{"compound": "Pt5S5Se3Te2", "space_group": "P3m1, No. 156", "method": "r²SCAN+D3(BJ)", "density of electronic states g(E) within roughly 0.4 eV on either side of the Fermi level [states/eV per atom]": 0.251}